1. Al(N(CH₃)₂)2Cp/Ni₂Al₃(10-11) (Al-terminated): rev-vdW-DF2 (remark: this method missed its lab check; an adsorbate's ring lies on the surface, and has nearly left its metal) E_form vs. Al(N(CH₃)₂)2Cp(g) -3.37 eV, energy of formation from Al(s), CH₄(g), NH₃(g) and H₂(g) 5.86 eV
2. zincblende SiGe, Coᵢ center, an ordered alloy, charge 0, spin 3/2, about Td symmetry, nucleus: Ge with 4 Si at 2.40 to 2.43 Å and 1 Co at 2.80 Å, 2.8 Å from the atom with the most spin, mean of 6 alike: r2SCAN on HSE06 geometries (remark: the isotropic part lacks core polarization) isotropic ⁷³Ge hyperfine constant -6.59 MHz, ⁷³Ge anisotropic hf coupling A_aniso (A∥ = A_iso + 2A_aniso) 0.17 MHz
3. adsorbed CHCCHCC on Al-terminated NiAl(100): rev-vdW-DF2 sum of net atomic Bader charges over the adsorbate -3.24 e, ΔΦ upon adsorption (1 adsorbate per 1.0 nm²) -0.08 eV, wavenumber of the stiffest harmonic adsorbate mode 3021 cm^-1
4. a-HfO₂ functionalized with OH at 6.7 groups/nm², F atom (bonded to S, and to Hf of the surface) of intact adsorbed SF4, coverage 0.84 per nm²: r2SCAN+rVV10 (remark: one small patch, and a learned potential made the glass) internuclear distance of the fluorine-sulfur bond 1.85 angstrom, fluorine–hafnium bond distance to the surface 2.34 angstrom, vertical distance above the highest heavy atom of the adsorbate-free surface -1.5 angstrom